DFT results

The reaction O-Hf(C5H5)(NMe2)2* + O3 → O-Hf(C5H5)(NMe2)(NMeCH2-OOOH)* (oxidant's insertion; following O-H* + HfCp(NMe2)3 → O-Hf(C5H5)(NMe2)2* + HNMe2; the grafted Hf is bonded to one O of the surface) on low-cristobalite SiO2(101) with 4.9 single silanol groups per square nanometre (1.63 nm² surface cell) was studied in rev-vdW-DF2//r2SCAN+rVV10 (remark: not checked against measurements), where its reaction energy (from the separated reactants to the product) equals -2.40 eV.
Within rev-vdW-DF2, the BN* ⟶ B* + N* dissociation on the Si-terminated (111) facet of TiSi2 (C54 phase) (remark: this method missed its lab check; the surface itself rearranges; the barrier may be too low, as DFT didn't follow the whole path) is found to have an activation barrier from the adsorbed reactant of 1.35 eV.
Within LDA on r2SCAN+rVV10 geometries, an unsupported 8-cation-layer HfO2 (-101) slab cleaved from the monoclinic P21/c phase (35 Å² surface cell, 2 H2O added to each of the top and bottom faces) (remark: not checked against measurements) is found to have an energy relative to the bulk monoclinic (P21/c) phase and free H2O at 0 K of -9.7 meV per cation.
Pt5AgSi (P4/mmm, No. 123) ((001) single crystal, in-plane transport perpendicular to [100], fully diffuse surface scattering (p = 0)) was studied in r2SCAN + a Boltzmann size-effect model (remark: not checked against measurements; its bulk resistivity comes from a calculation that missed its lab check), where its thin-film resistivity at 295 K (5 nm thick) equals 19.3 μΩ cm, its thin-film resistivity at 295 K (10 nm thick) equals 16.0 μΩ cm and its thin-film resistivity at 295 K (20 nm thick) equals 14.1 μΩ cm.
gaseous Mg(OAc)2 (name: bis(acetato)magnesium) was studied in binary-encounter-Bethe (BEB) theory on Hartree-Fock orbitals with an ωB97M-V threshold (remark: not checked against measurements), where its total electron-impact ionization cross section at 100 eV equals 15.1 Å², its total electron-impact ionization cross section at 200 eV equals 12.7 Å², its total electron-impact ionization cross section at 500 eV equals 7.85 Å² and its total electron-impact ionization cross section at 1000 eV equals 4.86 Å².
H3PO4-induced Si–O scission of Si(NH2)3-OSiH3 (SiON cluster model) in water (3 added explicit waters, c(etchant) = 1 mol/L, along the associative path) was studied in ωB97M-V/C-PCM//B3LYP-D4 (remark: this method missed its lab check), where its Gibbs energy of the reactant complex relative to the separated reactants (25 °C) equals -5.6 kJ/mol, its Gibbs energy of the first transition state relative to the separated reactants (Si-O forms, 25 °C) equals 10.7 kJ/mol, its Gibbs energy of the first intermediate relative to the separated reactants (adduct, 25 °C) equals -22.4 kJ/mol, its Gibbs energy of the second intermediate relative to the separated reactants (adduct, 25 °C) equals 23.1 kJ/mol, its Gibbs energy of the third transition state relative to the separated reactants (Si-O breaks, 25 °C) equals 29.7 kJ/mol and its Gibbs energy of the product complex relative to the separated reactants (25 °C) equals -0.8 kJ/mol.
A Zn atom (neighbours O at 1.97, 2.02, 2.03 and 2.03 Å; nearest metal Zn at 2.69 Å; 5.11 Å from the defect) at an O vacancy (charge +1; the missing O was bonded to 1 In and 3 Zn; nearest metals Zn at 1.9 Å, Zn at 2.0 Å, Zn at 2.1 Å, In at 2.2 Å and Zn at 3.1 Å) in amorphous In-Zn-O with In:Zn = 1:3 was studied in LAK on r2SCAN geometries (remark: not checked against measurements; a learned potential made the glass; it may ionize in a larger cell; the isotropic part lacks core polarization; this form is never the stable one in HSE06), where its isotropic ⁶⁷Zn hyperfine coupling equals 9.8 MHz, its principal ⁶⁷Zn hyperfine value (smallest in size) equals 9.2 MHz, its principal ⁶⁷Zn hyperfine value (middle in size) equals 9.4 MHz and its principal ⁶⁷Zn hyperfine value (largest in size) equals 10.7 MHz.
Within DFT-HSE06, an O vacancy in amorphous In-Ga-Zn oxide (In:Ga:Zn = 10:1:1) (mean over 3 sites with 2 In + 1 Zn around the O site) (remark: a learned potential made the glass; not checked against measurements) is found to have a lowest single-hop barrier (charge +2, the vacancy moves) of 0.53 eV.
An ordered monolayer of the thiol C8H18S (R-SH → RS* + H*, R = octyl, H* on a surface anion) on TiO2(101) (anatase, clean surface) (2.58 molecules per square nanometre, with 1 in the computational cell) was studied in rev-vdW-DF2 (remark: this kind of calculation missed its lab check; protons moved, so the layer isn't quite the equation's product), where its monolayer thickness (from the uncoated surface's top atom to the molecules', not counting H) equals 6.3 Å.
a layer of NH adsorbed on the nitrogen-terminated (10-11) face of epsilon-TaN (surface cell area 1.12 nm²) was studied in optB88-vdW//rev-vdW-DF2 (remark: not checked against measurements; the surface itself rearranges; a forced packing, past saturation; lies above a mixture of thinner and denser layers in rev-vdW-DF2), where its mean formation energy per adsorbate (14.3 per nm², against NH3(g) and H2(g)) equals 0.28 eV.
The reaction [C4H9S]* + MoOF4 → F* + [C4H9S]MoOF3* at a full inhibitor layer of butanethiol (bound by BuSH → C4H9S* + ½ H2; 5.6 per nm²) on pristine TiN(100) (1.78 nm² supercell) was studied in optB88-vdW//r2SCAN+rVV10 (remark: not checked against measurements; in the adsorbed product the ligand only bridges to the surface; other bonds change too; the reference layer relaxed to a lower form), where its reaction energy (from the separated reactants to the adsorbed products) equals -1.02 eV.
the splitting of surface-bound BHOCH(CH2N(CH3)2)(CH3) into surface-bound BOCH(CH2N(CH3)2)(CH3) and one hydrogen adatom on the (111) face of nickel was studied in harmonic transition-state theory on optB88-vdW//rev-vdW-DF2 (remark: the same calculation in rev-vdW-DF2 missed its lab check on barriers), where its log10 of the forward rate constant in s⁻¹ (200 °C) equals 12.6, its log10 of the forward rate constant in s⁻¹ (300 °C) equals 12.8, its log10 of the forward rate constant in s⁻¹ (400 °C) equals 13.0 and its log10 of the backward rate constant in s⁻¹ (300 °C, per site at unit coverages) equals 9.3.
An O atom (bonded to 2 In and 1 Ga; 3.93 Å from the defect) at interstitial H (charge -1; as a hydroxyl; nearest metals Ga at 2.3 Å, In at 2.5 Å, Ga at 2.6 Å, In at 2.8 Å and Ga at 2.9 Å) in amorphous In-Ga-Zn oxide (In:Ga:Zn = 1:2:1) was studied in DFT-r2SCAN (remark: not checked against measurements; a learned potential made the glass; it may ionize in a larger cell; metals trap two of the electrons, and in HSE06 such forms are almost never as stable as charge +1; includes a lasting rearrangement of the glass; without the cell's charged background, about 0.2 eV higher per unit of positive charge; with the core hole its sign may differ), where its initial-state O 1s binding-energy shift (relative to its element's mean in the defect-free film) equals -0.39 eV and its initial-state O 1s binding-energy shift (relative to the same atom without the defect) equals -0.09 eV.
Au2TiAl (Fm-3m, No. 225) (r2SCAN-relaxed structure) was studied in r2SCAN with spin–orbit coupling + Boltzmann transport with a constant mean free path (remark: the same calculation in r2SCAN missed its lab check; the lattice has imaginary phonons at 295 K in one or more functionals), where its apparent carrier density from the size of the mean Hall coefficient at 295 K equals 1.61 ×10²² cm⁻³ and its Hall mobility at 295 K per nm of mean free path equals 2.86 cm²/(V s).
wurtzite ZnO with 16.7% Mg on the cation sublattice ((0001)-oriented film at -1% biaxial strain, single Zn40Mg8O48 special quasirandom structure) was studied in DFT (LDA) (remark: not checked against measurements), where its static permittivity perpendicular to c (at fixed strain) equals 8.20 and its static permittivity along c (at fixed strain) equals 8.94.
Within DFT-r2SCAN, AlN (P63mc, No. 186) (hexagonal wurtzite, hydrostatic pressure held at 4 GPa, shear in the (0001)[1-100] system, other stresses kept at their hydrostatic values, stress and strain zeroed after pressurization) is found to have a strain enthalpy (at 1.4% shear strain) of 0.8 meV/atom, a strain enthalpy (at 3.5% shear strain) of 4.9 meV/atom, a strain enthalpy (at 7% shear strain) of 19.3 meV/atom, a strain enthalpy (at 10.5% shear strain) of 42.5 meV/atom, a strain enthalpy (at 14% shear strain) of 73.6 meV/atom and a strain enthalpy (at 17.5% shear strain) of 111.4 meV/atom.